First-principles data

When a Lu-on-Bi substitution (LuBi) in tetradymite-type Bi2Se2Te (dopant: Lu, 7.14%) is calculated with HISS+SOC (remark: doubtful), the computed energy separation between the highest filled and lowest empty states is 0.680 eV. When a Bi-on-Sn substitution (BiSn) (site 1 of 2) in Sn2GeSSe5 (P3m1, #156) (1 out of 8) is calculated with SCAN+rVV10, the computed energy separation between the highest filled and lowest empty states is 0.000 eV. We ran B3PW91 on P substituting for O (next to 1 Nb and 2 Sc) in wolframite-type ScNbO4 (P2/c) (1 in 16) and found that its computed energy separation between the highest filled and lowest empty states is 1.688 eV, its net spin magnetic moment per cell is 1 μB and its max. atomic spin moment ms is 0.263 μB. We ran DFT (PBEsol) on a neutral Ir vacancy in IrAlF6 (R-3) (32-atom cell) and found that its computed energy separation between the highest filled and lowest empty states is 0.191 eV.